Computed values

r2SCAN+rVV10 predicts that the reaction OH* + nPrCOOH → C4H7O2* + H2O (nPrCOOH = butanoic acid) on amorphous Al2O3 with 7.2 OH per nm² (1.11 nm² cell) (remark: one patch of a glass that a learned potential made; other bonds change too; the slab has a lower form) has a length of the new Al-O bond in the product of 1.81 Å. r2SCAN+rVV10 gives the band of the rock of CH2 bonded to C and Si (mixed with the rock of CH2 bonded to two C; one mode per cell) at the reacting site after the step Si-H* + Si(nPr)Cl3 → Si-Si(nPr)Cl2* + HCl on Si(100)-(2×1), with one H on each dimer atom (1.2 nm² cell) (remark: the product may have lower forms) a harmonic wavenumber of 687 cm-1. rev-vdW-DF2 on r2SCAN+rVV10 geometries gives Pb adatom on free-standing DV-graphene (remark: the same calculation in r2SCAN+rVV10 missed its lab check; the highest hop lies on one face, not in the crossing) an energy relative to the free atom (at the transition state for passing through) of -1.65 eV and an energy relative to an adatom on the pristine sheet (at the transition state for passing through) of -1.18 eV. transition-state theory on r2SCAN+rVV10 gives the reaction SiH3(NSi2H6) → SiH3* + NSi2H6* on Cu(111) (clean surface) (0.88 nm² cell, gas at 10 Pa) (remark: this method missed its lab check on sticking probabilities; with estimated vibrations) a log10 of the prefactor of the reaction from the adsorbed state in s⁻¹ (250 °C) of 13.0 and a log10 of the rate constant of the reaction from the adsorbed state in s⁻¹ (250 °C) of 3.3. ωB97M-V//r2SCAN+rVV10 gives F2 adsorbate on the (0001) surface of α-quartz SiO2 with a geminal silanol coverage of 9.7 per nm² (coverage 0.70 per nm², reacted: split into OHF (with OH from the surface, unbound) and F (on Si), 1 F-F bond opened) (remark: the same calculation in r2SCAN+rVV10 missed its lab check; other products may be lower) a reactive adsorption energy from the gas (negative if exothermic) of -1.82 eV. rev-vdW-DF2 predicts that an adsorbed layer of tantalum atoms on the N termination of epsilon-TaN(10-11) (1.12 nm² cell) has a work function (0.9 per nm²) of 3.84 eV, a mean Bader charge per adsorbate (0.9 per nm²) of 0.81 e, a work function (14.3 per nm²) of 4.38 eV and a mean Bader charge per adsorbate (14.3 per nm²) of 0.21 e. harmonic transition-state theory on RPBE//rev-vdW-DF2 predicts that the reaction Ru(CH2CHCHCH2)(PhEt)* → Ru(CH2CHCHCH)(PhEt)* + H* on Ru(0001) (PhEt: ethylbenzene) has a log10 of the forward rate constant in s⁻¹ (200 °C) of 5.7, a log10 of the forward rate constant in s⁻¹ (300 °C) of 6.9, a log10 of the forward rate constant in s⁻¹ (400 °C) of 7.8, a log10 of the backward rate constant in s⁻¹ (300 °C, per site at unit coverages) of -3.9 and a log10 of the reaction probability per collision from the gas (300 °C) of -7.6. HSE06 on r2SCAN geometries predicts that an O atom (bonded to 2 In and 2 Ga at 1.82 to 2.62 Å) in a-InGaZnO4 obtained at a quenching rate of 270 K ps⁻¹ (defect-free, quenched sample 2) (remark: such values missed their lab check; a learned potential made the glass) has a quadrupole coupling C_Q of ¹⁷O of 4.61 MHz. r2SCAN+rVV10 predicts that tetragonal P42/nmc ZrO2 with Nd substituting 12.5% of the cation sites and charge-compensating vacancies on 3.12% of the O sites (stress-free, one quasi-random Zr28Nd4O62 cell) (remark: not checked against measurements) has a shortest edge of the pseudocubic cell of 5.147 Å, a middle edge of the pseudocubic cell of 5.150 Å and a longest edge of the pseudocubic cell of 5.189 Å. rev-vdW-DF2 gives an ordered monolayer of the carboxylic acid C9H18O2 (R-COOH → RCOO* + ½ H2, R = octyl) on adsorbate-free Ag(111) surface (4.63 molecules per nm², 1 per cell) (remark: not checked against measurements) a reaction energy per molecule (from the uncoated surface and the gas, negative if favourable) of -0.81 eV, a reaction energy per area (from the uncoated surface and the gas, negative if favourable) of -3.8 eV/nm² and a work function of the uncoated surface of 4.77 eV. HSE06 hybrid DFT gives Li on Al's site in wurtzite AlN (space group P63mc) (in its lowest form at each charge) (remark: not checked against measurements) a relaxation volume (charge 0) of 4.4 Å³, a slope of the formation energy with tensile biaxial strain in the (001) plane (charge 0) of -118 meV/%, a slope of the formation energy with tensile strain under uniaxial stress along [100] (charge 0, minimum over orientations) of -65 meV/% and a slope of the formation energy with tensile strain under uniaxial stress along [100] (charge 0, maximum over orientations) of -30 meV/%. r2SCAN ΔSCF on r2SCAN+rVV10 geometries predicts that a Cl atom (bonded to 2 Ti of the surface) of the adsorbed product of the step MoO2Cl* → MoO2* + Cl* (earlier: MoO2Cl2 dissociates at its bond to Cl) on clean anatase TiO2(101) (coverage 0.86 per nm²) (remark: its lab check passed, but had no case like this; the product may have lower forms) has a core-level Cl 2p3/2 binding energy (from the vacuum level of the adsorbate-free surface, calibrated to one measured line) of 203.91 eV. PBEsol on r2SCAN+rVV10 geometries predicts that a freestanding ZrO2 membrane with (110) faces and 8 cation layers, derived from the monoclinic P21/c polymorph (bare) (remark: not checked against measurements) has a surface energy (mean of both faces) of 1.37 J/m², an energy relative to the bulk monoclinic (P21/c) phase of 412.7 meV per cation and a magnitude of the difference between its faces' vacuum levels of 0.00 eV. RPBE predicts that the Σ21 (541)[-111] symmetric tilt grain boundary in bcc Fe (remark: not checked against measurements) has a work of separation of 3.25 J/m². DD-RSH-CAM predicts that interstitial Al in alpha-GeTe (space group R3m) (remark: the guest may have taken a host atom's site; this charge state isn't settled) has a distance from the Al atom to its nearest neighbour, Ge (charge -1) of 2.50 Å. transition-state theory on optB88-vdW//r2SCAN+rVV10 predicts that the reaction O-H* + Ru(tmm)(CO)3 → O-Ru(CO)3(tmm·H)* (Ru(tmm)(CO)3 = tricarbonyl(trimethylenemethane)ruthenium) at a full inhibitor layer of acetylacetone (enol) (bound by Hacac + OH* → C5H7O2* + H2O; 2.8 per nm²), less one molecule per cell, on Cu2O(100) with 5.6 bridging OH per nm² (a model of copper's native oxide) (1.43 nm² cell, gas at 10 Pa) (remark: not checked against measurements; with estimated vibrations) has a Arrhenius activation energy of the reaction from the adsorbed state (250 °C) of 1.28 eV, a log10 of the rate constant of the reaction from the adsorbed state in s⁻¹ (250 °C) of 0.5, a log10 of the reverse rate constant in s⁻¹ (250 °C) of 6.2 and a log10 of the forward rate per site in s⁻¹, ignoring the reverse reaction (250 °C) of -6.2.